Calculated properties

Formula; Space group; System; Method; Remark; Result
Zn2CuRu(11-20) surface; R-3m; 13.4 Å thick; HSEsol; doubtful: it includes the strain energy of another functional's geometry; E_surf 1.79 J/m^2
Hf2Ta2AlC3; P63/mmc; Ga substituting for Al, 25% Ga; rSCAN; -; DOS within ~0.4 eV of EF 0.246 states/eV per atom